orthorhombic MgGeN₂ was studied in SevenNet-l3i5+D3(BJ) (machine-learned potential), where its heat of formation equals -0.73 eV atom⁻¹.
Within r2SCAN, W₂MoSi₆ [Fmmm, orthorhombic] (remark: doubtful: it includes the strain energy of another functional's geometry) is found to have a heat of formation of -0.36 eV atom⁻¹.
AlInS3 [R3c] was studied in WC, where its heat of formation equals -0.89 eV atom⁻¹.
Mg₄SiGe [R3̄m, rhombohedral] (+1.6% biaxial strain in the (0001) plane ({111} of the parent cubic lattice)) was studied in vdW-DF, where its computed largest Eg near the Fermi energy equals 0.323 eV and its computed energy separation between the highest filled and lowest empty states equals 0.323 eV.
TiHfCN [Pm] was studied in PBEsol, where its heat of formation equals -1.48 eV atom⁻¹.
Within PBE, Na₈TeSeO₁₀ [P1, triclinic] is found to have a me* of 0.51 m_0.
Within PET-MAD-S 1.6 (machine-learned potential), NaLiMg₂F₆ [Amm2, orthorhombic] is found to have an atomic volume of 10.3 Å³/atom.
Within optB88-vdW, Cu substituting for Li in Li₃Ag [P6₃/mmc, hexagonal] (sublattice concentration 1/18) is found to have a density of states within about 0.4 eV of the Fermi energy of 0.329 states/eV per atom.